CHOH on Ru(10-15) precovered with C10H14 (p-cymene) at 0.6 per nm², 1.69 nm² cell, cymene: p-cymene; r2SCAN+rVV10//rev-vdW-DF2 (remark: the same calculation in rev-vdW-DF2 missed its lab check on clean surfaces; the search may have missed a lower arrangement of the layer); formation energy referenced to gas-phase CH4, H2O and H2 0.90 eV
CH2CH2OH on CH2CHCH2-precovered Rh(111) (3.0 CH2CHCH2/nm²), cell cross-section 1.01 nm^2; optB88-vdW//rev-vdW-DF2 (remark: the same calculation in rev-vdW-DF2 missed its lab check on clean surfaces); formation energy referenced to gas-phase CH4, H2O and H2 1.71 eV; adsorption energy difference from the bare surface (positive if weaker) 0.37 eV
RhCl adsorbed on the mixed aluminum/rhodium-terminated (110) face of RhAl already covered with 4.9 iodine atoms per square nanometer, cell cross-section 1.01 nm^2; rev-vdW-DF2 (remark: this method missed its lab check on clean surfaces); formation energy E_f with respect to solid rhodium and gaseous HCl and H2 -0.42 eV; adsorption energy difference from the bare surface (positive if weaker) -0.27 eV
CHOH on CH2CHCH2-precovered Ir(111) (2.9 CH2CHCH2/nm²), cell cross-section 1.03 nm^2; rev-vdW-DF2 (remark: this method missed its lab check on clean surfaces); formation energy referenced to gas-phase CH4, H2O and H2 1.19 eV; adsorption energy difference from the bare surface (positive if weaker) 0.26 eV